1. amorphous SiO$_{2}$ surface carrying 4.1 × 10¹⁴ OH/cm², band of the antisymmetric Si-Cl stretch of Cl bonded to Si (3 modes per cell) at the reacting site after the step O-H* + Si2Cl6 → O-Si(SiCl3)Cl2* + HCl (SiCl3 = trichlorosilyl), cell area 1.5 nm²: r²SCAN+rVV10 (remark: such values missed their lab check in r2SCAN+rVV10; one small patch, and a learned potential made the glass; the product may have lower forms) ω$_{harm}$ (intensity-weighted mean) 595 cm^-1, harmonic wavenumber with deuterium substituted for hydrogen 594 cm^-1
2. Si(001)-(2×1) surface terminated with hydrogen except at the reaction site, band of the antisymmetric deformation of SiH3 bonded to Ge (mixed with the antisymmetric deformation of SiH3 bonded to Si; 2 modes per cell) at the reacting site after the step Si2H6(g) → SiH3* + SiH3* (at the two atoms of one dimer (bare Si and bare Ge)), cell area 2.4 nm²: rev-vdW-DF2 (remark: the product may have lower forms) ω$_{harm}$ (intensity-weighted mean) 906 cm^-1